Calculated properties

Formula  Case  Theory  Remark  TS energy relative to separated reactants [eV]  Activation barrier from the adsorbed state [eV]  Inhibitor-induced shift in transition-state energy (inhibited minus uninhibited surface, each at its best site) [eV]
amorphous SiO2 surface bearing 4.1 OH groups per nm²  reaction O-H* + Ru(tmm)(CO)3 → O-Ru(CO)3(tmm·H)* (Ru(tmm)(CO)3 = tricarbonyl(trimethylenemethane)ruthenium) at a full inhibitor layer of butanoic acid (bound by nPrCOOH + OH* → C4H7O2* + H2O; 3.4 per nm²), less one molecule per cell,, 1.45 nm² surface unit cell  rev-vdW-DF2//r2SCAN+rVV10  not checked against measurements; an unconfirmed saddle; one patch of a glass that a learned potential made; the slab has a lower form  0.47  1.02  0.24